First-principles data

| crystal | symmetry | case | experiment | theory | result |
|---|---|---|---|---|---|
| ZrTiFe2Ir2Al2 | No. 115 | point defect V(Ir)^{0}, 32-atom cell | - | HSE06 | calculated width of the largest electronic gap close to E_F 1.304 eV |
| ZnMoO4 | No. 13 | - | band gap 3.22 eV (wolframite) | HSE06 | calculated width of the largest electronic gap close to E_F 3.556 eV; calculated E_gap (HOMO-LUMO) 3.556 eV |
| Mo3Se4 | R-3 | - | band gap 0 eV (Chevrel phase, a metal, no gap) | HSE06 | calculated width of the largest electronic gap close to E_F 1.334 eV; calculated E_gap (HOMO-LUMO) 0.062 eV |
| γ-CuMoO4 | P-1 | - | - | evGW0@r2SCAN | calculated width of the largest electronic gap close to E_F 3.387 eV; calculated E_gap (HOMO-LUMO) 3.387 eV |